## HgMgSeTe (No. 25), on the lattice of CdHgSeTe
PBE results
bulk modulus B: 31 GPa

## Zr4Ta2CN5 (No. 156)
PET-OMat-S (machine-learned potential) results
bulk modulus B: 240 GPa